zinc blende AlSb, antimony-site sulfur (S_Sb), defect charge of +1 | r2SCAN meta-GGA | S off-centering distance d_off: 0.01 Å